With optB86b-vdW, we obtain for neutral Mg on the Al site (Mg(Al)) (12-fold site) in Al5Mg7Sr in Cm (pure-element reservoirs, 26-atom supercell) (remark: doubtful: it includes the strain energy of another functional's geometry) an energy of formation of 0.04 eV.

Calculations on a Hf dopant on a U site (Hf(U)) in As4U3 in I-43d (1 of 12 replaced) with PBEsol+D3(BJ) yield an electronic density of states near the Fermi level (within about 0.4 eV) of 1.956 states/eV per atom, a spin polarisation of the electronic states near the Fermi level of 73.74 %, a net μ_spin per cell of 21.53 μ_B and a largest atomic spin magnetic moment of 1.733 μ_B.

Calculations on the FeSi2Zr2(100) surface in P4/mbm (film 6.1 angstroms in thickness) with r²SCAN+rVV10 yield an electronic density of states near the Fermi level (within about 0.2 eV) of 0.769 states/eV per atom.

Calculations on a thin film exposing the (10-10) face of BaInRh2 (about 12 Å thick, orientation given in the ordered crystal's axes, with cobalt in place of the outermost rhodium) with DFT-PBEsol yield a magnetization M of 0.27 μB/atom.

Calculations on MgPd5Bi in P4/mmm with DFT-r2SCAN yield a unit-cell parameter a of 3.982 angstrom and a lattice parameter c of 7.717 angstrom.

With DFT-PBEsol, we obtain for CrPt2V in P4/mmm (remark: doubtful) a mean atomic volume of 13.6 Å^3/atom.

Calculations on the Co3NiPt2Si3(11-20) surface in P3m1 (film 5.7 angstroms in thickness) with DFT-r2SCAN yield a magnetization M of 0.31 μB/atom.

With DFT-PBEsol, we obtain for the Bi2MnTi4(100) surface in I4/mcm (film 10.4 angstroms in thickness) a magnetization M of 0.11 μB/atom.